Simulation summary

According to HSE06 + SOC, negative charge carriers (e⁻) in cubic La3YO6 (Ia-3, no. 206) has a maximum power factor divided by relaxation time at room temperature of 3.2 ×10¹⁰ W/(m K² s), a maximum power factor divided by relaxation time at 600 K of 8.4 ×10¹⁰ W/(m K² s) and a maximum power factor divided by relaxation time at 900 K of 14 ×10¹⁰ W/(m K² s).
According to r2SCAN + SOC, electrons in Ta2Ru3Sn2 (R3m) (remark: The undoped crystal's own electrons and holes change the coefficient by 10 μV/K or more up to 10¹⁸ per cm³ at 600 K and up to 10¹⁹ at 900 K, and the second set's often at heavier doping and lower temperature too. Those values hang on the gap, and on giving electrons and holes the same relaxation time. HSE06 gives these bands a gap of 0.84 eV) has a maximum power factor divided by relaxation time at room temperature of 7.4 ×10¹⁰ W/(m K² s), a maximum power factor divided by relaxation time at 600 K of 18 ×10¹⁰ W/(m K² s) and a maximum power factor divided by relaxation time at 900 K of 29 ×10¹⁰ W/(m K² s).
At the HSE06 + SOC level, hole carriers in rhombohedral AlTa3(PO4)6 (R3, no. 146) (remark: The holes are so heavy that they may hop rather than move in bands, which the calculation assumes) shows a maximum power factor divided by relaxation time at room temperature of 5.2 ×10¹⁰ W/(m K² s), a maximum power factor divided by relaxation time at 600 K of 6.2 ×10¹⁰ W/(m K² s) and a maximum power factor divided by relaxation time at 900 K of 5.6 ×10¹⁰ W/(m K² s).
According to r2SCAN + SOC, hole carriers in cubic MgCd7Te8 (F-43m, no. 216) has a maximum power factor divided by relaxation time at room temperature of 6.1 ×10¹⁰ W/(m K² s), a maximum power factor divided by relaxation time at 600 K of 17 ×10¹⁰ W/(m K² s) and a maximum power factor divided by relaxation time at 900 K of 29 ×10¹⁰ W/(m K² s).
At the HSE06 + SOC level, hole carriers in monoclinic Na4B2O5 (C2/c, no. 15) (remark: The holes are so heavy that they may hop rather than move in bands, which the calculation assumes) shows a maximum power factor divided by relaxation time at room temperature of 12 ×10¹⁰ W/(m K² s), a maximum power factor divided by relaxation time at 600 K of 12 ×10¹⁰ W/(m K² s) and a maximum power factor divided by relaxation time at 900 K of 11 ×10¹⁰ W/(m K² s).
According to r2SCAN + SOC, negative charge carriers (e⁻) in alpha-hafnium nitride bromide has a maximum power factor divided by relaxation time at room temperature of 6.7 ×10¹⁰ W/(m K² s), a maximum power factor divided by relaxation time at 600 K of 13 ×10¹⁰ W/(m K² s) and a maximum power factor divided by relaxation time at 900 K of 18 ×10¹⁰ W/(m K² s).
At the r2SCAN + SOC level, hole carriers in monoclinic Ca2ZnAsN (P2_1/m, no. 11) (remark: The undoped crystal's own electrons and holes change the coefficient by 10 μV/K or more up to 10¹⁸ per cm³ at 900 K, and the second set's often at heavier doping and lower temperature too. Those values hang on the gap, and on giving electrons and holes the same relaxation time. r2SCAN usually makes a gap too narrow. HSE06 gives these bands a gap of 1.45 eV) shows a maximum power factor divided by relaxation time at room temperature of 6.0 ×10¹⁰ W/(m K² s), a maximum power factor divided by relaxation time at 600 K of 19 ×10¹⁰ W/(m K² s) and a maximum power factor divided by relaxation time at 900 K of 34 ×10¹⁰ W/(m K² s).
At the r2SCAN + SOC level, hole carriers in trigonal SrZn2P2 (P-3m1, no. 164) (remark: The undoped crystal's own electrons and holes change the coefficient by 10 μV/K or more up to 10¹⁸ per cm³ at 900 K, and the second set's often at heavier doping and lower temperature too. Those values hang on the gap, and on giving electrons and holes the same relaxation time. r2SCAN usually makes a gap too narrow. HSE06 gives these bands a gap of 1.45 eV) shows a maximum power factor divided by relaxation time at room temperature of 7.0 ×10¹⁰ W/(m K² s), a maximum power factor divided by relaxation time at 600 K of 24 ×10¹⁰ W/(m K² s) and a maximum power factor divided by relaxation time at 900 K of 45 ×10¹⁰ W/(m K² s).
According to r2SCAN + SOC, holes in NaLa(SO4)2 (P-1) (remark: The holes are so heavy that they may hop rather than move in bands, which the calculation assumes) has a maximum power factor divided by relaxation time at room temperature of 7.9 ×10¹⁰ W/(m K² s), a maximum power factor divided by relaxation time at 600 K of 8.7 ×10¹⁰ W/(m K² s) and a maximum power factor divided by relaxation time at 900 K of 8.4 ×10¹⁰ W/(m K² s).
At the r2SCAN + SOC level, negative charge carriers (e⁻) in tetragonal Ag2ZnSiTe4 (I-42m, no. 121) (remark: The undoped crystal's own electrons and holes change the coefficient by 10 μV/K or more up to 10¹⁸ per cm³ at 600 K and up to 10¹⁹ at 900 K, and the second set's often at heavier doping and lower temperature too. Those values hang on the gap, and on giving electrons and holes the same relaxation time. r2SCAN usually makes a gap too narrow. HSE06 gives these bands a gap of 0.75 eV) shows a maximum PF/τ at room temperature with a Seebeck coefficient of at least 100 μV/K in magnitude of 4.2 ×10¹⁰ W/(m K² s), a maximum PF/τ at 600 K with a Seebeck coefficient of at least 100 μV/K in magnitude of 14 ×10¹⁰ W/(m K² s) and a maximum PF/τ at 900 K with a Seebeck coefficient of at least 100 μV/K in magnitude of 31 ×10¹⁰ W/(m K² s).
According to r2SCAN + SOC, negative charge carriers (e⁻) in trigonal AgPt2Se3 (P-3m1, no. 164) (remark: The undoped crystal's own electrons and holes change the coefficient by 10 μV/K or more up to 10¹⁸ per cm³ at 300 K, up to 10¹⁹ at 600 K and up to 10²⁰ at 900 K, and the second set's often at heavier doping and lower temperature too. Those values hang on the gap, and on giving electrons and holes the same relaxation time. r2SCAN usually makes a gap too narrow. HSE06 gives these bands a gap of 0.55 eV) has a maximum PF/τ at room temperature with a Seebeck coefficient of at least 100 μV/K in magnitude of 21 ×10¹⁰ W/(m K² s).
At the HSE06 + SOC level, hole carriers in double perovskite Ba2MgUO6 (remark: The holes are so heavy that they may hop rather than move in bands, which the calculation assumes) shows a maximum power factor divided by relaxation time at room temperature of 27 ×10¹⁰ W/(m K² s), a maximum power factor divided by relaxation time at 600 K of 27 ×10¹⁰ W/(m K² s) and a maximum power factor divided by relaxation time at 900 K of 26 ×10¹⁰ W/(m K² s).
According to HSE06 + SOC, negative charge carriers (e⁻) in tetragonal BaGe2As2 (P4_2mc, no. 105) has a maximum power factor divided by relaxation time at room temperature of 10 ×10¹⁰ W/(m K² s), a maximum power factor divided by relaxation time at 600 K of 27 ×10¹⁰ W/(m K² s) and a maximum power factor divided by relaxation time at 900 K of 40 ×10¹⁰ W/(m K² s).
According to r2SCAN + SOC, hole carriers in rhombohedral CdPdF6 (R-3, no. 148) (remark: The holes are so heavy that they may hop rather than move in bands, which the calculation assumes) has a maximum power factor divided by relaxation time at room temperature of 16 ×10¹⁰ W/(m K² s), a maximum power factor divided by relaxation time at 600 K of 14 ×10¹⁰ W/(m K² s) and a maximum power factor divided by relaxation time at 900 K of 13 ×10¹⁰ W/(m K² s).
According to HSE06 + SOC, hole carriers in rhombohedral PbSnTe2 (R-3m, no. 166) has a maximum power factor divided by relaxation time at room temperature of 48 ×10¹⁰ W/(m K² s), a maximum power factor divided by relaxation time at 600 K of 110 ×10¹⁰ W/(m K² s) and a maximum power factor divided by relaxation time at 900 K of 170 ×10¹⁰ W/(m K² s).
According to r2SCAN + SOC, negative charge carriers (e⁻) in chalcopyrite zinc silicon arsenide has a maximum power factor divided by relaxation time at room temperature of 18 ×10¹⁰ W/(m K² s), a maximum power factor divided by relaxation time at 600 K of 62 ×10¹⁰ W/(m K² s) and a maximum power factor divided by relaxation time at 900 K of 110 ×10¹⁰ W/(m K² s).